| Formula | System | Functional | Remark | Result |
|---|---|---|---|---|
| the reaction AlH3(N(CH3)3)* → AlH3* + N(CH3)3* on Ru(0001) precovered with 1.3 hfac per nm² | 1.59 nm² cell, hfac: hexafluoroacetylacetonate | rev-vdW-DF2 | - | dTS(Al-N), breaking bond 3.02 Å; imaginary frequency of the transition state (magnitude, rigid slab) 63 cm-1; q_Bader(ads) at the TS 0.71 e; change in forward activation energy on including zero-point energy -0.10 eV |
| the reaction AlH(dmap)* → AlH* + dmap* on Ni(111) | dmap: 1-dimethylamino-2-propoxide | rev-vdW-DF2 | DFT didn't follow the whole path | dTS(Al-N), breaking bond 3.37 Å; imaginary frequency of the transition state (magnitude, rigid slab) 48 cm-1; q_Bader(ads) at the TS 0.56 e; change in forward activation energy on including zero-point energy -0.05 eV |
| reaction AlH3(N(CH3)3)* → AlH3* + N(CH3)3* on Al-terminated γ-TiAl(110) precovered with 19.0 Ti per nm² | surface cell area 1.37 nm² | rev-vdW-DF2 | the surface itself rearranges; the layer rearranges into a lower form than its reference | dTS(Al-N), breaking bond 3.18 Å; imaginary frequency of the transition state (magnitude, rigid slab) 41 cm-1; change in forward activation energy on including zero-point energy -0.09 eV |
| reaction Al(N(CH3)2)(acac)* → Al(acac)* + N(CH3)2* on Al/Cu-terminated θ-CuAl2(101) | acac: acetylacetonate | rev-vdW-DF2 | - | dTS(Al-N), breaking bond 3.20 Å; imaginary frequency of the transition state (magnitude, rigid slab) 139 cm-1; q_Bader(ads) at the TS 0.07 e; change in forward activation energy on including zero-point energy -0.02 eV |